A Zn atom (bonded to 4 O; to 5 O without the defect; 2.41 Å from the defect) at an O vacancy holding one H (charge +1; as H on metal; the missing O was bonded to 1 In and 2 Zn; nearest metals Zn at 1.9 Å, In at 1.9 Å, Zn at 2.4 Å, In at 3.4 Å and In at 3.5 Å) in amorphous In-Zn oxide (In:Zn = 2:1) was studied in r²SCAN (remark: such values missed their lab check; a learned potential made the glass; the sign means little, as η is near 1), where its nuclear quadrupole coupling constant C_Q of ⁶⁷Zn equals 24.9 MHz and its asymmetry parameter η of the electric field gradient tensor equals 0.98. Within r²SCAN, a Zn atom (bonded to 4 O; 2.47 Å from the defect) at interstitial H (charge +1; as a hydroxyl; nearest metals Zn at 2.4 Å, Zn at 2.4 Å, Zn at 2.5 Å, Zn at 2.5 Å and In at 3.0 Å) in amorphous In-Zn oxide (In:Zn = 1:3) (remark: such values missed their lab check; a learned potential made the glass; includes a lasting rearrangement of the glass) is found to have a nuclear quadrupole coupling constant C_Q of ⁶⁷Zn of 33.1 MHz and an asymmetry parameter η of the electric field gradient tensor of 0.65. Within LAK on r2SCAN geometries, a Zn atom (bonded to 5 O; 3.86 Å from the defect) at an O vacancy holding one H (charge -1; as H on metal; the missing O was bonded to 1 In, 1 Ga and 1 Zn; nearest metals Ga at 1.8 Å, Zn at 1.9 Å, Zn at 2.5 Å, In at 2.7 Å and Ga at 3.6 Å) in a-InGaZnO (In:Ga:Zn = 2:1:2) (remark: such values missed their lab check; a learned potential made the glass; it may ionize in a larger cell; metals trap two of the electrons, and in HSE06 such forms are almost never as stable as charge +1; the sign means little, as η is near 1) is found to have a nuclear quadrupole coupling constant C_Q of ⁶⁷Zn of 9.1 MHz. A Zn atom (bonded to 4 O at 1.92 to 2.00 Å) in a-InGaZnO (In:Ga:Zn = 1:3:6) (defect-free quenched configuration #8) was studied in HSE06 on r2SCAN geometries (remark: such values missed their lab check; a learned potential made the glass), where its nuclear quadrupole coupling constant C_Q of ⁶⁷Zn equals 24.2 MHz. A Zn atom (bonded to 4 O; 3.60 Å from the defect) at an O vacancy with two H 4.1 and 4.2 Å away (charge 0; as two H on metals; the missing O was bonded to 4 In; the metals nearest to the vacant site are In at 2.3 Å, In at 2.6 Å, In at 2.6 Å, In at 2.8 Å and Zn at 3.0 Å) in amorphous In-Zn oxide (In:Zn = 1:2) was studied in HSE06 on r2SCAN geometries (remark: such values missed their lab check; a learned potential made the glass), where its nuclear quadrupole coupling constant C_Q of ⁶⁷Zn equals 33.8 MHz. Within HSE06 on r2SCAN geometries, a Zn atom (bonded to 4 O; 2.56 Å from the defect) at interstitial H (charge -1; as a hydroxyl; nearest metals Zn at 2.4 Å, Zn at 2.6 Å, Zn at 2.6 Å, Zn at 2.6 Å and Zn at 2.7 Å) in amorphous gallium zinc oxide with an atomic Ga:Zn ratio of 1:2 (remark: such values missed their lab check; a learned potential made the glass; metals trap two of the electrons, and in HSE06 such forms are almost never as stable as charge +1; includes a lasting rearrangement of the glass; the sign means little, as η is near 1) is found to have a nuclear quadrupole coupling constant C_Q of ⁶⁷Zn of -26.1 MHz. Within HSE06 on r2SCAN geometries, a Zn atom (bonded to 5 O; 3.57 Å from the defect) at an O vacancy holding one H (charge -1; as H on metal; the missing O was bonded to 1 Ga and 2 Zn; nearest metals Zn at 1.5 Å, Zn at 2.1 Å, Ga at 2.7 Å, Ga at 2.9 Å and Ga at 3.4 Å) in amorphous gallium zinc oxide with an atomic Ga:Zn ratio of 1:1 (remark: such values missed their lab check; a learned potential made the glass; metals trap two of the electrons) is found to have a nuclear quadrupole coupling constant C_Q of ⁶⁷Zn of -14.5 MHz. A Zn atom (bonded to 4 O; 3.23 Å from the defect) at interstitial H (charge +1; as a hydroxyl; nearest metals Ga at 2.3 Å, Zn at 2.5 Å, In at 2.6 Å, Ga at 3.0 Å and In at 3.2 Å) in amorphous In-Ga-Zn oxide (In:Ga:Zn = 2:3:1) was studied in r²SCAN (remark: such values missed their lab check; a learned potential made the glass; the sign means little, as η is near 1), where its nuclear quadrupole coupling constant C_Q of ⁶⁷Zn equals -7.0 MHz and its asymmetry parameter η of the electric field gradient tensor equals 0.98.